Computed values

Task: estimate the PBEsol result for Cu2Ta3 in I4/mmm (under an applied pressure of 4 GPa).
Answer: density of states within about 0.2 eV of the Fermi level 0.557 states/eV per atom

Task: estimate the PBEsol result for AgAl4 in R-3m (+2% uniaxial strain along [11-20], other dimensions held).
Answer: density of states within about 0.2 eV of the Fermi level 0.330 states/eV per atom, energy relative to the unstrained cell 3.129 meV/atom and uniaxial stress, positive in tension 2.912 GPa

Task: estimate the HSE06 result for ZnSi in R-3m (remark: doubtful: it relaxed to a cell whose proportions differ from the given one's by over 8%).
Answer: density of states within about 0.2 eV of the Fermi level 0.305 states/eV per atom and mean Fermi velocity 12.81 10⁵ m/s

Q: What does MS1 give for W2Nb2C3 in Imm2?
A: The density of states within about 0.2 eV of the Fermi level is 0.418 states/eV per atom.